DFT results

Pt3PdCoNiSi6 (space group Pm) / PBEsol (remark: doubtful) / energy of mixing ΔE_mix (reference states: Pt3PdNi2Si6 and Pt3PdCo2Si6, both in space group Pmm2) -17.82 meV atom⁻¹
Hf2ZrTaSi2 (space group Fmm2), W incorporated on the Hf sublattice, substituted fraction x = 1/12 / HSE06 / density of states within about 0.4 eV of the Fermi energy 0.354 states/eV per atom
HfSi2O6 (space group C2/c), neutral Si-on-Hf antisite, 36-atom simulation cell, with respect to the elemental phases / PBEsol / energy of formation 4.06 eV
YHf3N4 (space group P63/mmc), neutral Hf vacancy (site 1 of 2), 48-atom cell / r2SCAN / density of states within about 0.4 eV of the Fermi energy 0.239 states/eV per atom
FeCo3Pd3 (010) surface (space group Imm2), film thickness 8.9 Å / r2SCAN / surface formation energy 2.01 J/m^2
CdLaPd2 (space group R-3m) / r2SCAN / density of states within about 0.4 eV of the Fermi energy 0.444 states/eV per atom
ordered Mg0.25Cd0.25Hg0.5Te (space group R3m) / rMS-RPBEl (remark: doubtful: the gap is so narrow that the bands may be crossed or inverted) / calculated direct band gap 0.073 eV
ordered Ca2IrRhAl0.5Ga0.5 (space group C2) / r2SCAN / D_calc 6.910 g/cm3 / mean distance to the closest neighbouring atom 2.696 Å / length of lattice vector a 9.804 Å / cell parameter along the b axis 5.725 Å / unit cell dimension c 7.934 Å / β angle of the conventional unit cell 113.9 deg